{"compound": "hexagonal silicon (Si)", "space_group": "P6_3/mmc, no. 194", "system": "hexagonal-diamond structure, in tension along [0001], other stresses relaxed", "method": "r2SCAN", "d_min(Si–Si) at peak stress (neighbor pairs of the unstrained lattice) [Å]": 2.38, "maximum Si-Si distance at maximum stress among pairs that are neighbors at zero strain [Å]": 2.77}